Simulation summary

| Formula | Space group | System | Functional | Remark | Result |
|---|---|---|---|---|---|
| Sn$_{2}$S$_{3}$Se | P3m1 | at 4 GPa | rev-vdW-DF2 | - | computed minimum direct band gap 0.802 eV |
| W$_{4}$Se$_{7}$Te | Pm | -0.8% biaxial strain in the (001) plane | r2SCAN+D3(BJ) | - | strain energy 2.022 meV atom⁻¹; avg. in-plane stress (+ = tension) -1.874 GPa |
| CaPb2Ti3O9 | P4mm | - | DFT (PBEsol) | - | ΔH$_{f}$ -2.68 eV atom⁻¹ |
| Bi2Sb2Se3Te3 | Pm | -1% biaxial strain in the (001) plane | HSE06 hybrid DFT | - | computed band gap 0.46 eV |
| tetragonal BaO$_{2}$ | I4/mmm | +2% uniaxial strain along [100], other dimensions held | optB88-vdW | - | directional harmonic mean hole mass ⟨1/m$_{h}$*⟩⁻¹ 2.996 m_0; strain energy 2.949 meV atom⁻¹; uniaxial stress (+ tensile, − compressive) 2.569 GPa |
| TaCu$_{2}$KSe$_{4}$ | Ama2 | - | DFT (PBEsol) | - | computed band gap 1.59 eV |
| ReSnS$_{3}$Se | P3m1 | - | PBE+D3(BJ) | - | ρ 6.546 g/cm3; mean nearest-neighbor separation 2.521 Å; unit-cell parameter a 3.444 Å; c lattice constant 11.85 Å; average Sn-site bond length (6 nearest neighbors) 2.633 Å |
| β-brass (ZnCu) | - | - | AM05 | without LO-TO splitting | top zone-centre optical mode 212 cm⁻¹ |
| AlGaAsSb | P3m1 | - | AM05 | - | elastic constant C$_{33}$ 127.2 GPa; elastic constant C$_{44}$ 28.45 GPa |
| ZnSiN$_{2}$ | P3m1 | - | AM05 | without LO-TO splitting | top zone-centre optical mode 1004 cm⁻¹ |
| MgCo6Ga6 | P6/mmm | - | MACE-MPA-0 (machine-learned potential) | - | ΔH$_{f}$ -0.21 eV atom⁻¹ |
| Ti$_{2}$PbBaO$_{6}$ | Amm2 | - | PBE+U | doubtful | directional harmonic mean hole mass ⟨1/m$_{h}$*⟩⁻¹ 1.352 m_0 |